DFT results

electron-induced loss of a singly charged oxygen cation from gas-phase RhOI₂ leaving neutral RhI₂ and 2 free electrons by r2SCAN-D4//ωB97X-D3(BJ) (remark: not checked against measurements; a ground state's spin is unsure) => reaction threshold energy from thermochemistry at 0 K 17.85 eV
amorphous In-Ga mixed oxide with a molar In-to-Ga ratio of 1:2, O atom (bonded to 2 In and 2 Ga; 3.23 Å from the defect) at interstitial H (charge -1; as H on metal; nearest metals In at 1.8 Å, In at 2.0 Å, Ga at 2.8 Å, In at 3.0 Å and In at 3.6 Å) by LAK on r2SCAN geometries (remark: such values missed their lab check; a learned potential made the glass; usually not the lowest form at this charge; includes a lasting rearrangement of the glass) => ¹⁷O NMR quadrupolar coupling parameter C_Q 2.72 MHz